## amorphous In-Ga-Zn oxide (In:Ga:Zn = 3:1:1), O atom (bonded to 3 In and 1 Zn; 3.06 Å from the defect) at an O vacancy holding two H (charge 0; as two H on metals; the missing O was bonded to 2 In and 1 Ga; nearest metals In at 1.8 Å, Ga at 2.0 Å, In at 2.9 Å, Zn at 3.1 Å and In at 3.3 Å)
DFT (r2SCAN) results
remark: such values missed their lab check; a learned potential made the glass; includes a lasting rearrangement of the glass
¹⁷O quadrupole coupling constant (C_Q): 2.45 MHz
asymmetry parameter of the nuclear quadrupole interaction: 0.34

## a shorted capacitor of wurtzite Al0.67Sc0.33N (0001) on Mo(110) and under Al(111), 8 cation planes thick, ordered alloy with zigzag chains of the rarer cation, bcc Mo and fcc Al strained to fit the film, abrupt single-domain model, at the top electrode
r2SCAN+rVV10 results
remark: this method missed its lab check; an electrode reconstructed; includes any change in the interface's bonding
Δφ_Bn on switching P from pointing toward the electrode to pointing away from it: -0.09 eV
effective screening length of the electrodes: -0.004 Å

## SiGe (space group F-43m) doped with Mg to 1.5×10²¹ cm⁻³ (6.25% substitution of Si), ordered alloy, periodic dopants in charge state q = 0, undoped lattice parameters from r2SCAN, w/o SOC
DFT (r2SCAN) results
remark: not checked against measurements
L-valley energy relative to the conduction band minimum in the undoped host: 0.421 eV

## wurtzite aluminum nitride, Si incorporated on the N sublattice, orientation-averaged, defect charge +1, spin moment 2 μ_B, concentration 1·10²⁰ cm⁻³, neglecting scattering by free electrons and holes
PBEsol (partly with r2SCAN force constants) + T-matrix and Boltzmann transport results
remark: the same calculation in r2SCAN missed its lab check on dopants that give free carriers; the defect's scattering is probably a little low; leaves out scattering by the defect's spin or reorientation; from a small supercell, whose images affect the defect strongly; sensitive to a small gap between the defect's levels
decrease in the lattice contribution to the thermal conductivity at 300 K: 78 %
Δ(1/κ) at 300 K: 11 m K/kW

## reaction Rh(Cp)* → Rh(cyclo[CCHCHCHCH])* + H* on Rh(100)
optB88-vdW//rev-vdW-DF2 results
remark: the same calculation in rev-vdW-DF2 missed its lab check
forward activation barrier from the adsorbed reactant: 0.97 eV

## CH3CH(CH3)OH(ads) on Ru(0001) with an initial acetylacetonate coverage of 2.5 per nm², 1.59 nm² cell, acac: acetylacetonate
rev-vdW-DF2 results
remark: this method missed its lab check on clean surfaces; the clean surface's cell may differ in width
change in E_ads with respect to the pristine surface (positive = less strongly bound): 0.04 eV

## 4H-silicon carbide, interstitial Ru atom, spin magnetic moments of 1 and 0 μB in charge states +1 and 0, respectively, metastable in charge state +1
hybrid DFT (HSE06) results
remark: one charge is never the lowest (negative U); such energies were too low in their lab check
vertical luminescence energy for conduction-band electron capture, initial defect charge +1: 1.16 eV
vertical optical transition energy for electron ionization at q = 0: 2.06 eV
vertical PL energy, valence band hole captured by the defect at q = 0: 1.08 eV
Franck-Condon photoionization energy for hole release from charge +1: 1.98 eV

## interstitial O near the interface of amorphous Al2O3 on amorphous SiO2, 5.5 Å into the amorphous SiO2 from interface 1, bonded to 2 Si at charge +1, bonded to 2 Si at charge -2
hybrid DFT (HSE06) results
remark: one site in one model; the defect moves or rebonds away from this site; its depth differs with its charge; this method missed its lab check
Fermi contact coupling of 17O at the atom carrying the most spin, charge state -1: -69.6 MHz

## HI adsorbed on Ni/Si-terminated NiSi(111) precovered with 6.0 I per nm², 1.16 nm² cell
rev-vdW-DF2 results
remark: this method missed its lab check on clean surfaces; an adsorbed state may be short-lived
E_ads (negative if bound): -0.28 eV
change in E_ads with respect to the pristine surface (positive = less strongly bound): 0.11 eV

## Fe monomer at a close-packed step on Cu(100)
transition-state theory on RPBE with r2SCAN+rVV10's prefactor results
remark: the same calculation in r2SCAN+rVV10 missed its lab check on barriers
terrace diffusion hop rate per path at 25 °C: 6000 s⁻¹
terrace diffusion hop rate per path at 100 °C: 350000 s⁻¹
terrace diffusion hop rate per path at 250 °C: 3.7e+07 s⁻¹
terrace diffusion hop rate per path at 400 °C: 4.9e+08 s⁻¹

## W substituting for Cu at the (211) twin boundary of θ-CuAl2, with 1.36 solute atoms per square nanometre
DFT (r2SCAN) results
remark: not checked against measurements; may include another fault beside the boundary
segregation energy at the most favourable site relative to the corresponding bulk CuAl2 site, negative if bound: -0.73 eV

## HfSiO4 in the amorphous state, reaction Si-O + H2S → Si-SH + H-O of one molecule with one Si-O bond, one selected 1.61 Å bond with a low TS and a low product, the attacked Si bonded to 4 O, the leaving O bonded to 1 Si and 1 Hf at 137° to the bond
r2SCAN+rVV10 results
remark: a learned potential made the glass; other bonds change too; the highest of 2 saddles; the attacked bond doesn't fully break; a higher saddle may lie on the way
ΔZPE‡ relative to the separated gas molecule and glass host: 0.01 eV

## reaction Al(iPr-amd)(CH3)* → Al(iPr-amd)* + CH3* on Al-terminated NiAl(100), iPr-amd: N,N'-diisopropylacetamidinate
optB88-vdW//rev-vdW-DF2 results
remark: this method puts whole depositions too far uphill
reaction energy at infinite separation of the adsorbed species: 0.04 eV

## the reaction Ir(C2H4)2(acac)* → Ir(CH3C(O)CC(CH3)O)(C2H4)2* + H* on Ir(211) precovered with 2.2 Si per nm², 1.82 nm² cell, acac: acetylacetonate
harmonic transition-state theory on RPBE//rev-vdW-DF2 results
remark: an adsorbed state may be short-lived; may be too fast, as any rise to the separated fragments isn't counted
log₁₀ of the forward rate constant k_f (s⁻¹) at 200 °C: 3.7
log₁₀ of the forward rate constant k_f (s⁻¹) at 300 °C: 5.3
log₁₀ of the forward rate constant k_f (s⁻¹) at 400 °C: 6.5

## MgZnO2 (magnesium zinc oxide) (space group Pmc2_1), H incorporated on the O sublattice, chemically ordered alloy, host site 2a with 2 Mg/2 Zn coordination, d_avg = 1.98 Å
DFT (r2SCAN) results
Q_Bader(H), q = +1: -0.65 e

## amorphous Ta2O5 sandwiched between TiN(001) electrodes with 5.2 additional O atoms/nm², O atom (bonded to 1 H at 0.97 Å, 1 Ti at 2.06 Å and 1 Ta at 2.13 Å; bonded to the added H; 2.0 Å into the amorphous Ta2O5 from the electrode's outer plane) at interstitial H (2.4 Å into the amorphous Ta2O5 from the electrode's outer plane) in a stack
LAK ΔSCF on r2SCAN geometries results
remark: atoms' shifts narrowly missed their lab check; one small model of the interface; the oxide's binding energies are probably too high
O 1s BE (vs. E_F, calibrated to one measured line): 531.76 eV